Formula; System; Method; Remark; Arrhenius activation energy for molecular desorption (400 °C) [eV]; log10 of the rate constant for non-dissociative desorption in s⁻¹ at 250 °C; log10 of the rate constant for non-dissociative desorption in s⁻¹ at 400 °C
a-SiO2 slab with 4.1 surface OH per nm²; "MoO2Cl2 adsorbed on a full inhibitor layer of bis(dimethylamino)dimethylsilane (bound by SiMe2(NMe2)2 + H* → SiC4H12N* + C2H7N; 2.1 per nm²), less one molecule per cell,, 1.45 nm² surface unit cell"; transition-state theory on optB88-vdW//r2SCAN+rVV10; "not checked against measurements; a better pose may have been missed; one patch of a glass that a learned potential made; the reference layer relaxed to a lower form; the slab has a lower form; with estimated vibrations"; 0.70; 11.2; 12.7